Crystal	Symmetry	Case	Method	Remark	⁶³Cu anisotropic hyperfine constant b (A∥ = a + 2b) [MHz]
wurtzite ZnO	-	Cu(Zn), charge +1, spin 1, about C1 symmetry, nucleus: Cu with 4 O at 1.88 to 1.91 Å, part of the defect and with the most spin	PBEsol on HSE06 geometries	transition-metal guests' couplings missed their lab check; the orbital term is left out, and may be large	-37.1
anatase TiO2	I41/amd	Cu on Ti's site, charge +2, spin 5/2, about Cs symmetry, nucleus: Cu with 6 O at 1.93 to 2.01 Å, part of the defect and with the most spin	PBEsol on HSE06 geometries	transition-metal guests' couplings missed their lab check; a lower, rearranged state exists; the orbital term is left out, and may be large	-1.15
antiferrodistortive SrTiO₃	-	Cu(Ti), charge -2, spin 1/2, about C1 symmetry, nucleus: Cu with 6 O at 1.98 to 2.11 Å, part of the defect and with the most spin	DD-PBE0 on HSE06 geometries	transition-metal guests' couplings missed their lab check; some of the distortion may be the host's own; the orbital term is left out, and may be large	282
low quartz (SiO₂)	-	N(O)–Cuᵢ complex, charge +2, spin 1, about C1 symmetry, nucleus: Cu with 1 N at 1.85 Å and 2 O at 1.91 to 2.21 Å, part of the defect, 1.85 Å from the atom with the most spin	r²SCAN on HSE06 geometries	transition-metal guests' couplings missed their lab check; the orbital term is left out, and may be large	123
4H-SiC	-	Cu(Si), 4H polytype, charge 0, spin 3/2, on the hexagonal site of Si, about C3v symmetry, nucleus: Cu with 4 C at 2.01 to 2.02 Å, part of the defect and with the most spin	r²SCAN on HSE06 geometries	transition-metal guests' couplings missed their lab check; the orbital term is left out, and may be large	-0.14
wurtzite GaN	P6₃mc, No. 186	Cu(Ga), charge -1, spin 1/2, about Cs symmetry, nucleus: Cu with 4 N at 1.96 to 2.05 Å, part of the defect and with the most spin	hybrid DFT (HSE06)	transition-metal guests' couplings missed their lab check; the orbital term is left out, and may be large	279
ordered Hf₀.₅Zr₀.₅O₂	Pc, No. 7	Cu(Hf), polar orthorhombic phase, Hf and Zr in alternate (001) planes, charge 0, spin 3/2, about C1 symmetry, nucleus: Cu with 6 O at 1.96 to 2.17 Å, part of the defect and with the most spin	r²SCAN on HSE06 geometries	transition-metal guests' couplings missed their lab check; a lower, rearranged state exists; the orbital term is left out, and may be large	12.2